DFT results

scalar-relativistic MP2 gives an isolated B⁰–V⁰ atom pair (lowest-lying state found, unrestricted orbitals) (remark: unlike r2SCAN's) a net number of unpaired spins at a separation of 0.4 Å of 2, a net number of unpaired spins at a separation of 0.45 Å of 2, a net number of unpaired spins at a separation of 0.5 Å of 2, a net number of unpaired spins at a separation of 0.6 Å of 2, a net number of unpaired spins at a separation of 0.7 Å of 2 and a net number of unpaired spins at a separation of 0.8 Å of 2. scalar-relativistic Hartree-Fock gives an isolated Zn⁰–Ta⁰ atom pair (lowest-lying state found, unrestricted orbitals) (remark: unlike r2SCAN's) a net number of unpaired spins at a separation of 0.8 Å of 5. scalar-relativistic Hartree-Fock predicts that an isolated Li⁰–Os⁰ atom pair (lowest-lying state found, unrestricted orbitals) (remark: unlike r2SCAN's) has a net number of unpaired spins at a separation of 1.2 Å of 3. scalar-relativistic r²SCAN predicts that an isolated Kr⁰–Pt⁰ atom pair (lowest-lying state found, unrestricted orbitals) has a net number of unpaired spins at a separation of 1.4 Å of 0.00, a net number of unpaired spins at a separation of 1.5 Å of 0.00, a net number of unpaired spins at a separation of 1.6 Å of 0.00, a net number of unpaired spins at a separation of 1.8 Å of 0.00, a net number of unpaired spins at a separation of 2 Å of 0.00 and a net number of unpaired spins at a separation of 2.2 Å of 0.00. scalar-relativistic r²SCAN gives an isolated pair of neutral As and W atoms (lowest electronic state found, spin-unrestricted) a net number of unpaired spins at a separation of 0.8 Å of 1, a net number of unpaired spins at a separation of 0.9 Å of 1, a net number of unpaired spins at a separation of 1 Å of 1, a net number of unpaired spins at a separation of 1.1 Å of 1, a net number of unpaired spins at a separation of 1.3 Å of 3 and a net number of unpaired spins at a separation of 1.4 Å of 3. scalar-relativistic LDA predicts that an isolated pair of neutral Fe and W atoms (lowest electronic state found, spin-unrestricted) (remark: unlike r2SCAN's) has a net number of unpaired spins at a separation of 0.4 Å of 0.00. scalar-relativistic PBE0 gives an isolated pair of neutral Ga and Zr atoms (lowest electronic state found, spin-unrestricted) (remark: unlike r2SCAN's) a net number of unpaired spins at a separation of 2 Å of 1. scalar-relativistic r²SCAN gives an isolated Sr⁰–Ta⁰ atom pair (lowest-lying state found, unrestricted orbitals) (remark: spin-contaminated, so the true ground state's may differ) a net number of unpaired spins at a separation of 2.4 Å of 5 and a net number of unpaired spins at a separation of 2.6 Å of 5. scalar-relativistic LDA predicts that an isolated pair of neutral Be and Hf atoms (lowest electronic state found, spin-unrestricted) (remark: unlike r2SCAN's) has a net number of unpaired spins at a separation of 0.25 Å of 2, a net number of unpaired spins at a separation of 0.3 Å of 0.00, a net number of unpaired spins at a separation of 1.8 Å of 2 and a net number of unpaired spins at a separation of 2 Å of 4. scalar-relativistic LDA predicts that an isolated pair of neutral Si and Xe atoms (lowest electronic state found, spin-unrestricted) (remark: unlike r2SCAN's) has a net number of unpaired spins at a separation of 0.25 Å of 0.00. scalar-relativistic Hartree-Fock gives an isolated Mn⁰–I⁰ atom pair (lowest-lying state found, unrestricted orbitals) (remark: unlike r2SCAN's) a net number of unpaired spins at a separation of 1 Å of 0.00, a net number of unpaired spins at a separation of 1.8 Å of 6 and a net number of unpaired spins at a separation of 2 Å of 6. scalar-relativistic Hartree-Fock gives an isolated pair of neutral H and Sc atoms (lowest electronic state found, spin-unrestricted) (remark: unlike r2SCAN's) a net number of unpaired spins at a separation of 0.05 Å of 2, a net number of unpaired spins at a separation of 0.07 Å of 2, a net number of unpaired spins at a separation of 0.1 Å of 2, a net number of unpaired spins at a separation of 0.125 Å of 2, a net number of unpaired spins at a separation of 0.2 Å of 0.00 and a net number of unpaired spins at a separation of 0.25 Å of 0.00. scalar-relativistic MP2 predicts that an isolated Al⁰–Co⁰ atom pair (lowest-lying state found, unrestricted orbitals) (remark: less sure, as one determinant describes the pair poorly; unlike r2SCAN's) has a net number of unpaired spins at a separation of 1.8 Å of 0.00. scalar-relativistic PBE0 predicts that an isolated Zn⁰–Pd⁰ atom pair (lowest-lying state found, unrestricted orbitals) (remark: unlike r2SCAN's) has a net number of unpaired spins at a separation of 0.3 Å of 2. scalar-relativistic r²SCAN predicts that an isolated pair of neutral K and La atoms (lowest electronic state found, spin-unrestricted) has a net number of unpaired spins at a separation of 0.25 Å of 0.00, a net number of unpaired spins at a separation of 0.3 Å of 2, a net number of unpaired spins at a separation of 0.45 Å of 2, a net number of unpaired spins at a separation of 0.5 Å of 2, a net number of unpaired spins at a separation of 0.6 Å of 2 and a net number of unpaired spins at a separation of 0.7 Å of 2. scalar-relativistic r²SCAN gives an isolated Al⁰–As⁰ atom pair (lowest-lying state found, unrestricted orbitals) a net number of unpaired spins at a separation of 0.5 Å of 0.00, a net number of unpaired spins at a separation of 0.6 Å of 0.00, a net number of unpaired spins at a separation of 0.7 Å of 0.00, a net number of unpaired spins at a separation of 0.8 Å of 0.00, a net number of unpaired spins at a separation of 0.9 Å of 0.00 and a net number of unpaired spins at a separation of 1 Å of 0.00.